We ran DFT (PBEsol) on ordered In0.2Ga0.8P0.2Sb0.8(010) surface (#8) (6.4 Å slab) and found that its average nearest-neighbor distance is 2.550 Å, its distance between the top and bottom atomic planes of the slab is 5.049 Å and its minimum interatomic distance is 2.324 Å.

When the (010) surface of marcasite FeTe2 (Pnnm) (6.3 Å film) is calculated with DFT (PBE) (remark: doubtful), the total DOS at the Fermi energy is 0.688 states/eV per atom.

We ran WC on a neutral C-on-N antisite in Ta4CN (P-3m1) (24-atom cell) and found that its near-Fermi-level density of states (DOS, window half-width ≈ 0.4 eV) is 0.330 states/eV per atom.

When RuCoAl(100) surface (#107) (4.3 Å slab) is calculated with DFT (PBEsol), the average nearest-neighbor distance is 2.438 Å, the distance between the top and bottom atomic planes of the slab is 2.938 Å and the minimum interatomic distance is 2.418 Å.

We ran HSE06@PBE on yttrium niobate(001) surface (#13) (10.5 Å slab) and found that its ionization potential (IP) is 8.40 eV.

We ran DFT (PBEsol) on the (100) surface of MoGeSi (I4mm) (9.8 Å film) and found that its near-Fermi-level density of states (DOS, window half-width ≈ 0.2 eV) is 0.567 states/eV per atom.

When the (001) surface of Hg3O2Cl2 (P21/c) (12.8 Å film) is calculated with PBE+D4 (remark: doubtful: the cells may differ in a second way, such as a distortion that only some of them made, so their differences needn't come from the stated change), the ionization potential (IP) is 7.00 eV.

When anti-NiAs-type niobium mononitride(11-20) surface (8.9 Å slab) is calculated with DFT (PBE), the E_vac − E_F is 3.87 eV. When NbN (phase not stated) is measured, the work function is 3.92 eV.

We ran SevenNet-0 (machine-learned potential) on MgCdZnO3 (#156) and found that its single-crystal elastic constant C44 is 45.15 GPa.

When Cu3Ni (#221) is calculated with MEAM (force field), the volume is 11.6 Å³/atom.

When BaSc2B2O7 (#155) is calculated with DFT (PBE), the CBM effective mass is 0.63 m_0.

We ran DFT (PBE) on a neutral Li vacancy in LiAgO (P-42m) (24-atom cell) (remark: doubtful) and found that its net spin magnetisation per cell is 0.346 μB and its maximum site-projected spin moment is 0.045 μB.